Computed values

According to DFT (PBEsol), orthorhombic Ir3Li (Imm2, no. 44) (remark: not checked against measurements) has a λ of 0.444, a transport electron-phonon coupling constant λtr along a of 0.483, an electron–phonon transport coupling parameter λtr for current along b of 0.463, a λtr,c of 0.473 and a logarithmic mean phonon energy, ω_log of 15.9 meV.
According to RPBE, Lu2Ni2Al (Immm) (remark: not checked against measurements) has a λ of 0.298, a transport electron-phonon coupling constant λtr along a of 0.298, an electron–phonon transport coupling parameter λtr for current along b of 0.311, a λtr,c of 0.336 and a logarithmic mean phonon energy, ω_log of 14.0 meV.
At the r²SCAN+SOC level, YCoSi2 (Cmcm) (remark: not checked against measurements) shows a λ of 0.474, a transport electron-phonon coupling constant λtr along a of 0.482, an electron–phonon transport coupling parameter λtr for current along b of 0.525, a λtr,c of 0.480 and a logarithmic mean phonon energy, ω_log of 19.2 meV.
At the r²SCAN+SOC level, orthorhombic Ag2Ca (Imma, no. 74) (remark: not checked against measurements) shows a λ of 0.192, a transport electron-phonon coupling constant λtr along a of 0.171, an electron–phonon transport coupling parameter λtr for current along b of 0.203, a λtr,c of 0.177 and a logarithmic mean phonon energy, ω_log of 9.00 meV.
According to r2SCAN meta-GGA, tetragonal Cu2LaSi2 (I4/mmm, no. 139) (remark: not checked against measurements) has a λ of 0.292, a transport electron-phonon coupling constant λtr along a of 0.304, a λtr,c of 0.299 and a logarithmic mean phonon energy, ω_log of 19.2 meV.